DFT results

According to vdW-DF2, C1 Ga1 Ti6 (R-3) has a density of states N(E) averaged over approximately EF ± 0.2 eV of 1.085 states/eV per atom.
According to BEEF-vdW, a (100)-oriented film of Ga1 Pd2 Y1 (roughly 7 Å in thickness, outermost Ga sites occupied by In) has a density of states N(E) averaged over approximately EF ± 0.2 eV of 0.624 states/eV per atom.
At the r2SCAN+SOC level, the Au2 Bi2 Sn1 (010) surface (P2_1/m) (8.6 Å thick film) (remark: doubtful) shows a density of states N(E) averaged over approximately EF ± 0.2 eV of 0.369 states/eV per atom.
At the DFT (PBEsol) level, the (100) surface of ZrTaSi (P4/nmm) (7.6 Å film) shows a density of states N(E) averaged over approximately EF ± 0.2 eV of 1.001 states/eV per atom.
At the HISS level, SrMg2Rh (R3m) shows a density of states N(E) averaged over approximately EF ± 0.2 eV of 0.376 states/eV per atom and a mean Fermi velocity ⟨vF⟩ of 6.961 10⁵ m/s.
At the HSE06 hybrid DFT level, the Cu1 Ge1 Sc1 (10-10) surface (P-62m) (5.6 Å thick film) shows a density of states N(E) averaged over approximately EF ± 0.2 eV of 0.273 states/eV per atom.
At the WC level, Ru2 Ta3 W1 (P4/mmm) shows a density of states N(E) averaged over approximately EF ± 0.2 eV of 0.708 states/eV per atom.
According to DFT-LDA, the Au1 Mg1 Pd1 Zn1 (110) surface (F-43m) (6.6 Å thick film) has a density of states N(E) averaged over approximately EF ± 0.2 eV of 0.384 states/eV per atom.
At the HSE06 hybrid DFT level, the Al1 Ca1 Ga2 (001) surface (Pnma) (11.2 Å thick film) shows a density of states N(E) averaged over approximately EF ± 0.2 eV of 0.245 states/eV per atom.
According to HSE06 hybrid DFT, the Al5 Nb1 Rh4 (110) surface (P4/mmm) (6.3 Å thick film) has a density of states N(E) averaged over approximately EF ± 0.2 eV of 0.431 states/eV per atom.
According to r2SCAN+SOC, the Ge3 Mo1 Pd2 (110) surface (Pmc2_1) (10.0 Å thick film) has a density of states N(E) averaged over approximately EF ± 0.2 eV of 0.441 states/eV per atom.
According to HSE06 hybrid DFT, the (010) surface of RuNi5 (Pmmn) (7.5 Å film) has a density of states N(E) averaged over approximately EF ± 0.2 eV of 0.175 states/eV per atom, a spin polarisation near the Fermi level of -16.51 % and a maximum local spin moment of 1.659 μ_B.
At the DFT (PBEsol) level, a (110)-oriented film of Au1 Ca1 La1 Pd1 (roughly 10 Å in thickness, outermost Au sites occupied by Cu) shows a density of states N(E) averaged over approximately EF ± 0.2 eV of 0.802 states/eV per atom.
According to DFT (PBEsol), the Cl2 I4 Rb2 Tc1 (110) surface (C2/m) (18.3 Å thick film) has a density of states N(E) averaged over approximately EF ± 0.2 eV of 1.294 states/eV per atom.
According to HSE06 hybrid DFT, the Al1 C2 Sb1 Zr4 (11-20) surface (P-6m2) (8.3 Å thick film) has a density of states N(E) averaged over approximately EF ± 0.2 eV of 0.375 states/eV per atom.
At the HISS level, Ag1 Ba1 Zn2 (R3m) shows a density of states N(E) averaged over approximately EF ± 0.2 eV of 0.462 states/eV per atom and a mean Fermi velocity ⟨vF⟩ of 6.741 10⁵ m/s.
At the HISS level, the Ni1 Si2 Zr1 (001) surface (Cmcm) (9.6 Å thick film) shows a density of states N(E) averaged over approximately EF ± 0.2 eV of 0.316 states/eV per atom.
At the optPBE-vdW level, the Al2 Co3 W1 (110) surface (P4/mmm) (5.8 Å thick film) shows a density of states N(E) averaged over approximately EF ± 0.2 eV of 0.889 states/eV per atom.
According to DFT-LDA, the Ni1 P1 Rh1 (100) surface (P4/nmm) (6.9 Å thick film) has a density of states N(E) averaged over approximately EF ± 0.2 eV of 0.492 states/eV per atom.
At the r2SCAN+rVV10 level, the Ge1 Pd2 Si1 (110) surface (P4mm) (9.6 Å thick film) shows a density of states N(E) averaged over approximately EF ± 0.2 eV of 0.227 states/eV per atom.
According to DFT (PBEsol), I1 Pt1 Sr2 (P2_1/m) has a density of states N(E) averaged over approximately EF ± 0.2 eV of 0.417 states/eV per atom, a G_Hill of 16.99 GPa, an aggregate Young's modulus Y (VRH) of 43.62 GPa, a Voigt-Reuss-Hill Poisson ratio ν_VRH of 0.283, a polycrystalline longitudinal elastic wave velocity vl of 2.929 km/s and a S-wave velocity of the polycrystalline material of 1.610 km/s.
At the DFT (PBEsol) level, the Au1 Zn2 Zr1 (110) surface (F-43m) (9.1 Å thick film) shows a density of states N(E) averaged over approximately EF ± 0.2 eV of 0.516 states/eV per atom.
At the DFT (PBEsol) level, the (10-10) surface of YbCdSn (P-62m) (12.9 Å film) (remark: doubtful) shows a density of states N(E) averaged over approximately EF ± 0.2 eV of 2.752 states/eV per atom.
According to HSE12s, a (10-10)-oriented film of Mg1 Rh2 (roughly 13 Å in thickness, outermost Mg sites occupied by In) has a density of states N(E) averaged over approximately EF ± 0.2 eV of 0.409 states/eV per atom.